r2SCAN predicts that MgPtZn (space group Cmcm, orthorhombic) has a plasma frequency ω$_{p}$ of 6.89 eV, a square root of the mean-square Fermi velocity of 9.57 ×10⁵ m/s, a ρ$_{0}$ × λ of 10.5 ×10⁻¹⁶ Ω m², a plasma frequency along the direction where it is lowest of 5.49 eV, a maximum Drude plasma frequency of 8.50 eV and a ρ$_{0λ}$ along the best axis of 7.34 ×10⁻¹⁶ Ω m². r2SCAN predicts that Pt$_{3}$Sn$_{2}$ (space group Cmcm, orthorhombic) has a plasma frequency ω$_{p}$ of 5.17 eV, a square root of the mean-square Fermi velocity of 7.39 ×10⁵ m/s, a ρ$_{0}$ × λ of 14.5 ×10⁻¹⁶ Ω m², a plasma frequency along the direction where it is lowest of 4.32 eV, a maximum Drude plasma frequency of 6.30 eV and a ρ$_{0λ}$ along the best axis of 10.7 ×10⁻¹⁶ Ω m². r2SCAN predicts that orthorhombic Ba$_{2}$GdCu$_{3}$O$_{7}$ has a plasma frequency ω$_{p}$ of 2.18 eV, a square root of the mean-square Fermi velocity of 3.53 ×10⁵ m/s, a ρ$_{0}$ × λ of 38.1 ×10⁻¹⁶ Ω m², a plasma frequency along the direction where it is lowest of 0.50 eV, a maximum Drude plasma frequency of 3.28 eV and a ρ$_{0λ}$ along the best axis of 17.9 ×10⁻¹⁶ Ω m². r2SCAN+rVV10 predicts that La2GeS (space group R-3m) has a plasma frequency ω$_{p}$ of 1.49 eV, a square root of the mean-square Fermi velocity of 3.27 ×10⁵ m/s, a ρ$_{0}$ × λ of 80.4 ×10⁻¹⁶ Ω m², a plasma frequency along the direction where it is lowest of 1.19 eV, a maximum Drude plasma frequency of 1.61 eV and a ρ$_{0λ}$ along the best axis of 67.8 ×10⁻¹⁶ Ω m².